Within PBEsol ΔSCF on HSE06 geometries, an N atom (bonded to 1 Al at 1.89 Å and 3 Ga at 1.95 to 1.96 Å; 3.2 Å from the defect's centre; 1.0 Å into the Al0.25Ga0.75N from the interface at the Ga face (0001) of GaN) at an N vacancy (charge 0; spin moment 1 μB; 1.6 Å into the GaN from the interface at the Ga face (0001) of GaN) in a stack of pseudomorphic Al0.25Ga0.75N on GaN(0001) (remark: atoms' shifts narrowly missed their lab check; one small model of the interface; the alloy is an ordered stand-in; includes this model's interface dipole) is found to have an initial-state part of the N 1s shift (relative to the mean line inside the GaN without the defect) of -0.13 eV and a final-state (screening) part of the N 1s shift (relative to the mean line inside the GaN without the defect) of -0.07 eV.
An O atom (bonded to 4 Zn; 2.93 Å from the defect) at an O vacancy (charge +2; the missing O was bonded to 3 Zn; nearest metals Zn at 2.1 Å, Zn at 2.7 Å, Zn at 2.7 Å, Ga at 3.2 Å and Zn at 3.3 Å) in amorphous Ga-Zn-O with Ga:Zn = 1:2 was studied in HSE06 on r²SCAN geometries (remark: such values missed their lab check; a learned potential made the glass; includes a lasting rearrangement of the glass), where its quadrupole coupling C_Q of ¹⁷O equals 2.30 MHz.